First-principles data

r²SCAN gives chromium replacing silicon at the Frank partial dislocation bordering an inserted extra plane in elemental silicon [Fd-3m] (Burgers vector 1/3⟨111⟩, line along ⟨110⟩, fault plane (111), core structure: 5/7 ring, with every atom fourfold, one defect per 15.4 Å of line) a d_NN(Cr) at the dislocation core, q = 0 of 2.48 Å, a Löwdin atomic charge of Cr at the dislocation core (defect charge state 0) of 0.74 e, a m_Hirshfeld(Cr) at the dislocation core, q = 0 of 3.54 μ_B, a distance of the lowest-energy site from the dislocation core centre, charge state 0 of 1.7 Å and a ΔV/V (Voronoi) of its most favorable site in the clean core (q = 0) of 5.0 %.